Formula, Symmetry, System, Theory, Result
C, Fd-3m, "Be on C's site next to Mg on C's site, charge +1, spin 1/2, about Cs symmetry, nucleus: C with 3 C at 1.48 to 1.52 Å and 1 Mg at 2.02 Å, with the most spin, mean of 2 alike", hybrid DFT (HSE06), isotropic HFCC for ¹³C 80.5 MHz; b(¹³C) (where A∥ = a + 2b) 48.6 MHz; ∫(ρ↑ − ρ↓) dV over the atom's Voronoi cell 0.419 electrons; s contribution to the site's PAW-sphere spin magnetisation 0.020 electrons; N_p↑ − N_p↓ in the atom's PAW sphere 0.263 electrons
4H-SiC, P63mc, "S on C's site next to a vacancy of C, 4H polytype, charge +1, spin 1/2, on the hexagonal site of C and the quasi-cubic site of C, about Cs symmetry, nucleus: C with 4 Si at 1.87 to 2.01 Å, 3.46 Å from the atom with the most spin, mean of 2 alike", PBEsol on HSE06 geometries, isotropic HFCC for ¹³C 31.8 MHz; b(¹³C) (where A∥ = a + 2b) 4.50 MHz; ∫(ρ↑ − ρ↓) dV over the atom's Voronoi cell 0.048 electrons